Calculated properties

Q: What does r2SCAN+rVV10 give for the etch step (*Ge)2(*GeH)Ge• + CCl4(g) → (*Ge)2(*GeH)GeCl + CCl3(g) (the dangling bond taking Cl from CCl4) on H-terminated Ge(100)-(2×1) (one H per dimer atom) (1.28 nm² supercell) (remark: not checked against measurements)?
A: The adsorption energy before reaction (negative if bound) is -0.31 eV, the reaction energy (from the separated reactants to the separated products) is -0.98 eV, the reaction energy (from the separated reactants to the adsorbed products, before desorption) is -1.21 eV and the desorption energy of the gaseous product is 0.23 eV.

Task: estimate the rev-vdW-DF2//r2SCAN+rVV10 result for the ligand transfer F* + Zn(CH3)2 → CH3* + ZnF(CH3), which hands CH3 to a top Si atom (originally bonded to 3 O and 1 F) on amorphous SiO2 with 4.1×10¹⁴ F atoms/cm² (surface unit cell of 1.45 nm²) (remark: not checked against measurements; one patch of a glass that a learned potential made; the surface is metastable, as it has a lower form).
Answer: adsorption energy before reaction (negative if bound) -0.30 eV, reaction energy (from the separated reactants to the separated products) 0.20 eV, reaction energy (from the separated reactants to the adsorbed products, before desorption) -0.14 eV and desorption energy of the gaseous product 0.34 eV

Q: What does HSE06-D3(BJ)//r2SCAN+rVV10 with a ωB97M-V cluster correction give for the reaction N-H* + B(OMe)3 → N-B(OMe)2* + MeOH (first ligand exchange) on β-Si3N4(0001) surface with 6.0 NH2/nm² and 6.0 NH/nm² (1.50 nm² surface cell) (remark: not checked against measurements)?
A: The adsorption energy before reaction (negative if bound) is -0.55 eV, the reaction energy (from the separated reactants to the separated products) is 0.01 eV, the reaction energy (from the separated reactants to the adsorbed products, before desorption) is -0.25 eV and the desorption energy of the gaseous product is 0.26 eV.

Task: estimate the r2SCAN+rVV10 result for the etch step Cl2(g) → Cl (on a further Si) + Cl (on a further Si), with the surface's Si-Si and Si-Si parted, and Si-H formed (the first reaction of Cl2 near the Si-Si back bond of (*Si)2SiCl2; once the site has reacted with 1 HCl) on Si(111) terminated with one H per outermost Si atom (surface unit cell of 1.15 nm²) (remark: not checked against measurements).
Answer: adsorption energy before reaction (negative if bound) -0.25 eV and reaction energy (from the separated reactants to the product) -1.01 eV